Computed values

Q: What does r2SCAN+D3(BJ) give for Si_Sb in tetradymite-type Sb2SeTe2 (1 of 14 replaced)?
A: The substitution energy is 0.95 eV.

Q: What does LDA give for Au_Sb in famatinite Cu3SbS4 (1 of 4 replaced) (remark: doubtful: it includes the strain energy of another functional's geometry)?
A: The substitution energy is 1.20 eV.